Computed values

Calculations on a single nickel adatom at a close-packed step of Ag(100) with RPBE (remark: the same calculation in r2SCAN+rVV10 missed its lab check on metal adatoms; the adatom is metastable, as it's lower once it enters or rearranges the surface; functionals disagree on its spin) yield an adsorption energy at the base of the step, with respect to an isolated atom (negative means binding) of -2.654 eV.
With RPBE, we obtain for a single In adatom at an A step (with a square microfacet) of Cu(111) (remark: the same calculation in r2SCAN+rVV10 missed its lab check on metal adatoms) an adsorption energy at the base of the step, with respect to an isolated atom (negative means binding) of -2.554 eV.
With RPBE, we obtain for an isolated Pd adatom at the B-type step (triangular microfacet) on Zn(0001) (remark: the same calculation in r2SCAN+rVV10 missed its lab check on metal adatoms; a lower site may have been missed; the adatom is metastable, as it's lower once it enters or rearranges the surface) an adsorption energy at the base of the step, with respect to an isolated atom (negative means binding) of -3.468 eV.
With RPBE, we obtain for a single tin adatom at a close-packed step of Pt(100) (remark: the same calculation in r2SCAN+rVV10 missed its lab check on metal adatoms) an adsorption energy at the base of the step, with respect to an isolated atom (negative means binding) of -5.014 eV.
With r2SCAN+rVV10, we obtain for a single Fe adatom at an A step (with a square microfacet) of Ru(0001) (remark: this method missed its lab check on metal adatoms; the slab's magnetism may be an artefact) an adsorption energy at the base of the step, with respect to an isolated atom (negative means binding) of -5.178 eV.
With DFT-PBEsol, we obtain for a single Ti adatom at a B step (with a triangular microfacet) of Pd(111) (remark: the same calculation in r2SCAN+rVV10 missed its lab check on metal adatoms; the adatom is metastable, as it's lower once it enters or rearranges the surface; the program warned about an electronic state) an adsorption energy at the base of the step, with respect to an isolated atom (negative means binding) of -7.810 eV.
Calculations on an isolated Ta adatom at the B-type step (triangular microfacet) on Co(0001) with RPBE (remark: the same calculation in r2SCAN+rVV10 missed its lab check on metal adatoms) yield an adsorption energy at the base of the step, with respect to an isolated atom (negative means binding) of -6.728 eV.
Calculations on a single iron adatom at a close-packed step of W(110) with r2SCAN+rVV10 (remark: this method missed its lab check on metal adatoms; the slab's magnetism may be an artefact) yield an adsorption energy at the base of the step, with respect to an isolated atom (negative means binding) of -5.043 eV.
Calculations on Al/Al(111), single adatom at an A-type step with alternating Al and Sb edge atoms with DFT-PBEsol (remark: the same calculation in r2SCAN+rVV10 missed its lab check on metal adatoms; the adatom is metastable, as it's lower once it enters or rearranges the surface; the added element's arrangement is assumed) yield an adsorption energy at the base of the step, with respect to an isolated atom (negative means binding) of -3.434 eV.
Calculations on a single magnesium adatom at a close-packed step of Nb(110) with r2SCAN+rVV10 (remark: this method missed its lab check on metal adatoms; the slab's magnetism may be an artefact) yield an adsorption energy at the base of the step, with respect to an isolated atom (negative means binding) of -2.591 eV.
Calculations on a single Ta adatom at an A step (with a square microfacet) of Zr(0001) with RPBE (remark: the same calculation in r2SCAN+rVV10 missed its lab check on metal adatoms; the adatom is metastable, as it's lower once it enters or rearranges the surface; the slab's magnetism may be an artefact) yield an adsorption energy at the base of the step, with respect to an isolated atom (negative means binding) of -6.186 eV.